Calculations on the (110) face of tetragonal MoTiC [I41md] (7.5 Å thin film) with HSE06 yield a work function of 3.46 eV.

With r2SCAN, we obtain for a neutral Cl vacancy in Fr2NaFeCl6 [Fm-3m] (30-atom cell) a largest shift of a host atom of 0.303 Å.

With r2SCAN, we obtain for the (10-10) face of hexagonal Co5Ir [P-62m] (3.8 Å thin film) a work function of 4.46 eV.

Calculations on the (100) face of orthorhombic CoBaSi2 [Pmmn] (3.9 Å thin film) with HSE06 yield a calculated band gap of 0.00 eV.

With HISS, we obtain for the (100) surface of MgZn3O4 [I4/mmm] (6.4 Å film) (remark: doubtful: it includes the strain energy of another functional's geometry) a surface energy of 0.86 J/m2.

With r2SCAN, we obtain for a chromium substitutional on molybdenum (Cr_Mo) in D019 Ir3Mo (1 in every 6 substituted) a density of states within about 0.4 eV of the Fermi level of 0.654 states/eV per atom.

With PBEsol, we obtain for monoclinic Ag5Pt7 [C2/m] a volume of 15.5 Å³/atom.

Calculations on tetragonal YMgGe [I4/mmm] with PET-OMAD-S (machine-learned potential) yield an energy of formation of -0.71 eV/atom.

Calculations on tetragonal Ta2HfGe2 [P4/mbm] with r2SCAN yield a lattice constant a of 6.953 Å and a lattice constant c of 3.533 Å.

With PBEsol, we obtain for a neutral vacancy on the carbon sublattice (V_C) (next to 1 Ge and 3 Sn) in trigonal ordered Sn0.5Ge1.5C [P3m1] (24-atom supercell, elemental reference states) a defect formation energy of -1.15 eV.

Calculations on Cr substituting for Pt in A15 V3Pt [Pm-3n] (1 in 8) with PBEsol yield a substitution energy of 0.99 eV.

With TM, we obtain for a neutral vacancy on the lanthanum sublattice (V_La) in orthorhombic In4IrLa [Pmma] (24-atom supercell) (remark: doubtful: the average over energy may be far from the value at the Fermi level itself, and can even change the other way) a density of states within about 0.4 eV of the Fermi level of 0.320 states/eV per atom.

Calculations on a lithium substitutional on zinc (Li_Zn) (6-fold site) in hexagonal Zn4NiY [P-6m2] (1 in every 24 substituted) with PBEsol yield a substitution energy of 0.28 eV.

With HSE06, we obtain for a tungsten substitutional on germanium (W_Ge) in kesterite copper zinc germanium sulfide (1 in every 4 substituted) a calculated widest gap near the Fermi level of 1.185 eV, a calculated gap between filled and empty levels of 1.185 eV, a net spin moment of the cell of 2 μB and a largest spin moment on one atom of 1.163 μB. Experiment gives undoped Cu2ZnGeS4 (kesterite, I-4) a band gap of 1.85 eV (direct).

Calculations on the (10-10) face of hexagonal AlCu2Ca [P63/mmc] (3.6 Å thin film) with PBEsol yield a density of states within about 0.2 eV of the Fermi level of 0.552 states/eV per atom.

Calculations on O substituting for Cl in Fr2AgInCl6 [Fm-3m] (1 in 24) with r2SCANh yield a net spin moment of the cell of 1 μB.

Calculations on a two-dimensional crystal of rhombohedral Mg2SeI2 [R-3m] (2-layer-thick film) with r2SCAN+rVV10 yield a mean electron mass of 0.31 m_e.

Calculations on trigonal Al2Mg2S2Se3 [P-3m1] with LDA (VWN) yield a calculated smallest direct gap of 1.352 eV.

Calculations on the (100) surface of Sr8Ag [I4/mmm] (13.7 Å film) with optB88-vdW yield a density of states within about 0.2 eV of the Fermi level of 1.245 states/eV per atom.

Calculations on a neutral Ta vacancy in Ta2NbMoSe8 [Imm2] (24-atom cell) with r2SCAN yield a density of states within about 0.4 eV of the Fermi level of 0.463 states/eV per atom.

Calculations on the (001) face of orthorhombic RbSb [P212121] (19.1 Å thin film) with PBEsol yield an electron affinity of 1.56 eV.

With HSE06, we obtain for the (110) surface of AlN [P42/mnm] (5.6 Å film) a surface energy of 2.54 J/m2.

Calculations on the (100) face of tetragonal CaSrGe [P4/nmm] (7.3 Å thin film) with PBEsol+D3(BJ) yield a work function of 2.90 eV.

Calculations on Cs2PtH4 [P42/mnm] with TPSS (remark: doubtful: it includes the strain energy of another functional's geometry) yield an energy of formation of -0.35 eV/atom.